First-principles data

formula	symmetry	case	theory	result
Y$_{6}$CrSi$_{2}$S$_{14}$	P1	T = 300 K	r2SCAN	lattice thermal conductivity 1.6 W/(m K); monoisotopic lattice thermal conductivity 1.6 W/(m K); lattice thermal conductivity κ$_{L}$ for 100 nm grains 1.2 W/(m K); phononic thermal diffusivity 0.90 mm²/s; constant-volume heat capacity 1.78 MJ/(m³ K); heat-capacity-weighted anharmonic phonon linewidth as a percentage of frequency 2.3
Ac2SiI2	R-3m	at 300 K	r²SCAN+rVV10	κ$_{L}$,a 3.8 W/(m K); lattice thermal conductivity along [010] 3.8 W/(m K); κ$_{L}$ along c 0.69 W/(m K)